Hf2Pt2InBi [No. 122], neutral antisite bismuth on the hafnium sublattice, 24-atom cell, from the pure elements by HSE06 (remark: doubtful: it includes the strain energy of another functional's geometry) => formation energy 2.79 eV
WIr8 (001) [No. 139], 3.8 Å film by r2SCAN => surface energy 3.28 J/m²
MnFeGa [I4mm] by PBEsol => net magnetic moment 0.10 μB per atom
In5Ga2Sb7 [No. 119], substitutional bismuth impurity at the antimony site (site 3 of 4), 1 in 14 by HSE06 => substitution energy 0.41 eV
Hf3ZrS5Te3 [No. 156], substitutional bismuth impurity at the tellurium site (site 3 of 3), 1 in 12 by r2SCAN => density of states within about 0.4 eV of the Fermi level 0.211 states/eV per atom
MgZn3S3Se (11-20) [No. 156], 9.7 Å film by MS1 => ionization potential 6.02 eV
Ca8Rh [No. 225] by HISS => calculated band gap 0.00 eV
InGa3P3As (11-20) [No. 160], 9.9 Å film by HISS (remark: doubtful: it includes the strain energy of another functional's geometry) => surface energy 0.74 J/m²
Ca5Ir3O12 [P-62m], B substituting for O (5-fold site), 1 in 24 by MACE-MPA-0 (machine-learned potential) => substitution energy 5.19 eV
Sc3GaAl2N6 [No. 6], neutral antisite scandium on the aluminum sublattice (site 2 of 2), 24-atom cell by r2SCAN => mean outward shift of the defect site's first shell of neighbours 0.074 Å, largest shift of a host atom 0.084 Å
LaRhNiAl2 [P4/nmm], (100) surface, 6.4 Å film by BEEF-vdW (remark: doubtful: it includes the strain energy of another functional's geometry) => surface energy 1.42 J/m²
ScAuSi [P-6m2], neutral O interstitial, 24-atom cell by PBEsol (remark: doubtful: the average over energy may be far from the value at the Fermi level itself, and can even change the other way) => density of states within about 0.4 eV of the Fermi level 0.432 states/eV per atom
SnO2 (100) [No. 62], 9.2 Å film by TASK => calculated smallest direct gap 1.967 eV [experimental value: SnO2 (P42/mnm): band gap 3.6 eV (n-type)]
LuSeO3F (010) [No. 11], 10.3 Å film by HISS => calculated band gap 6.01 eV
K4NaAt5 [R-3m], (11-20) surface, 10.0 Å film by r2SCAN => electron affinity 2.05 eV
Mg3NiIn3Ge2 [P-62m] by PBEsol => formation energy -0.14 eV per atom